adsorbed P atom on Mo(321) | rev-vdW-DF2 (remark: this method missed its lab check) | ΔE_form (ref. PH₃(g) and H₂(g)) -2.69 eV
+2 charged peroxide defect (self-trapped holes) in amorphous InGaZnO₄ with a low density of 5.53 g cm⁻³, on atoms within a few Å of an O site at the top of the valence band, originally bonded to Ga at 1.95 Å, Zn at 1.97 Å, Zn at 2.04 Å, Zn at 2.08 Å, Fermi level at the conduction band minimum, against the perfect film | DD-PBE0 (remark: a learned potential made the glass; not checked against measurements, and a related check on crystals missed; one site in one model) | E^f (q = +2) 4.03 eV
RuH(PF₂)(PF₃)₂/Ru(0001) adsorption system | optB88-vdW//rev-vdW-DF2 (remark: the same calculation in rev-vdW-DF2 missed its lab check) | ΔE_form (ref. Ru(s), HF(g), PH₃(g), H₂(g)) -8.61 eV